First-principles data

TlMgSbBr6 [P-31c, trigonal] by HSE06 -> computed band gap 3.40 eV
La2OsFeSi4 [Amm2, orthorhombic] by PBEsol -> computed band gap 0.00 eV
BeO [Fm-3m] by LDA -> computed band gap 8.37 eV; vs expt.: BeO (P63mc): band gap 10.59 eV (ground-state structure, not zinc-blende; at Γ)
SnZn3 [Pm-3m, cubic], in the SnNi3 lattice by r2SCAN -> computed band gap 0.00 eV
lithium hexafluorohafnate [P-31m, trigonal], under 3 GPa pressure by PBEsol -> computed band gap 7.60 eV
Zr3AlO [Cmcm, orthorhombic] by vdW-DF3-opt1 -> computed band gap 0.00 eV
NaLuTe2 [P-6m2] by HSE06 -> computed band gap 0.00 eV
AlCl2Br [C2/m] by HSE06+D3 -> computed band gap 5.97 eV
Mg2Hg6S5Se3 [P3m1, trigonal], biaxial ε∥ = -1.2%, (11-20) plane by BEEF-vdW -> computed band gap 0.00 eV
Na4BaAs2 [R-3m] by HSE12 -> computed band gap 1.38 eV
Cu2Cr3SbS8 [R-3m, rhombohedral] by HSE12 (remark: doubtful) -> computed band gap 0.24 eV
CsKI2O6 [Pm, monoclinic], under biaxial strain of +1.5% in the (001) plane, other dimensions fixed by r2SCAN -> computed band gap 3.32 eV
Lu3Co2Zn [P4/mmm, tetragonal] by HSE06 -> computed band gap 0.00 eV
C5FeO5 [C2/c, monoclinic] by HLE17 -> computed band gap 3.55 eV
La2Cu2Se5 [P42/m, tetragonal] by HSE06 -> computed band gap 0.00 eV
ordered Sn0.25Ge0.75 [R3m, rhombohedral], under 0.5 GPa pressure by r2SCAN -> computed band gap 0.00 eV
wurtzite CdSe [P63mc], +2.25% shear strain between [11-20] and [0001] by HSE06 -> computed band gap 1.50 eV; vs expt.: unstrained CdSe (wurtzite, P63mc): band gap 1.75 eV (300 K)
Li9Mg2CoO3 [P-3m1, trigonal] by HSE06 -> computed band gap 0.00 eV
Cu2NbVO6 [R3, rhombohedral], [0001] axis strained uniaxially by -1.5% by WC -> computed band gap 0.79 eV
InGeTe3 [R-3, rhombohedral] by PBEsol+D3(BJ) -> computed band gap 0.49 eV
Nb2Sn3S10 [C2/m, monoclinic] by HISS -> computed band gap 0.57 eV
cerium fluorosulfide [P63/mmc, hexagonal] by MS1 -> computed band gap 0.00 eV; vs expt.: CeSF (tetragonal, PbFCl type, P4/nmm): optical gap 2.3 eV (diffuse reflectance)
Ni2In-type Mn2Sn [P63/mmc, hexagonal], opposite spins on successive (11-20) layers by PBEsol -> computed band gap 0.00 eV
TaNb2Mo8 [C2/m, monoclinic], under biaxial strain of +2% in the (001) plane, other dimensions fixed by HISS+SOC -> computed band gap 0.00 eV